| Crystal | Symmetry | System | Theory | Remark | Result |
|---|---|---|---|---|---|
| LaY2Ni2Au2 | P-1 | - | SCAN+rVV10 | doubtful: it includes the strain energy of another functional's geometry | ΔE_f -0.78 eV/atom |
| rhombohedral Li2KAsBr6 | R-3, rhombohedral | - | DFT (PBEsol) | - | Θ_D (elastic) 160.4 K |
| tetragonal iron platinum palladium silicide Fe2PtPdSi2 | P4mm, tetragonal | chromium replacing iron, substituted fraction x = 1/8 | AM05 | - | DOS within ~0.4 eV of E_F 0.736 states/eV per atom; DOS spin polarization near E_F -48.51 %; net spin magnetic moment per cell 15.44 Bohr magnetons; max. atomic spin moment m_s 2.115 Bohr magnetons |
| TiNbAlN | P-6m2 | neutral N vacancy, 32-atom cell, from the pure elements | DFT (PBEsol) | - | defect formation energy 3.74 eV |
| tetragonal Rh-Zn compound Rh2Zn | I4/mmm, tetragonal | (001) face, 10.9 Å slab | DFT (r2SCAN) | - | DOS within ~0.2 eV of E_F 1.651 states/eV per atom |
| Ga5Al3Sb8 | Cmm2 | neutral Al-on-Sb antisite (next to 2 Al and 2 Ga), 32-atom cell | DFT (PBEsol) | - | calculated energy separation between the highest filled and lowest empty states 0.000 eV |
| triclinic Sr-Ag-Ga compound SrAg3Ga9 | P-1, triclinic | neutral gallium vacancy defect (site 5 of 5), 26-atom supercell, referenced to the pure elements | SevenNet-l3i5 (machine-learned potential) | - | defect formation energy 0.01 eV |
| monoclinic copper silver hafnium phosphide CuAgHfP2 | Cm, monoclinic | - | DFT (LDA) | doubtful: it includes the strain energy of another functional's geometry | excess enthalpy over a mechanical mixture of P-3m1 Cu2HfP2 and P-3m1 Ag2HfP2 43.50 meV/atom |
| monoclinic PbCO2Cl | C2/m, monoclinic | phosphorus replacing carbon, substituted fraction x = 1/8 | DFT (PBEsol) | - | net spin magnetic moment per cell 1 Bohr magnetons |
| trigonal Sn2AsTe | P-3m1, trigonal | selenium replacing tellurium (site 2 of 2), substituted fraction x = 1/9 | rev-vdW-DF2 | - | DOS within ~0.4 eV of E_F 0.463 states/eV per atom |
| tetragonal Na-Mn-Bi compound NaMnBi | P4/nmm, tetragonal | neutral manganese self-interstitial, 24-atom supercell, referenced to the pure elements | mBEEF | doubtful: it includes the strain energy of another functional's geometry | defect formation energy 2.19 eV |
| orthorhombic Hf-Ta-Nb compound HfTaNb6 | Amm2, orthorhombic | neutral tantalum antisite on the niobium site (site 2 of 4), simulation box of 32 atoms | DFT (r2SCAN) | - | average outward movement of the atoms coordinating the defect site 0.012 Å; maximum host-atom displacement 0.027 Å |
| monoclinic lanthanum lutetium tungsten oxide LaLuW3O12 | Cc, monoclinic | - | DFT (PBEsol) | - | optical transition energy (median) 7.656 eV; excess enthalpy over a mechanical mixture of C2/c La2W3O12 and C2/c Lu2W3O12 8.797 meV/atom |
| triclinic CaSi2O5 | - | gallium replacing silicon (site 5 of 5), substituted fraction x = 1/8 | SCAN+rVV10 | - | net spin magnetic moment per cell 1 Bohr magnetons; max. atomic spin moment m_s 0.544 Bohr magnetons |
| LiNbO3-type TiMgO3 | R3c, rhombohedral | molybdenum replacing titanium, substituted fraction x = 1/8 | DFT (r2SCAN) | - | net spin magnetic moment per cell 1.999 Bohr magnetons; max. atomic spin moment m_s 1.553 Bohr magnetons |
| monoclinic SnIn2GeTe4 | P2/m, monoclinic | silicon replacing germanium, substituted fraction x = 1/4 | DFT (r2SCAN) | - | DOS within ~0.4 eV of E_F 0.388 states/eV per atom |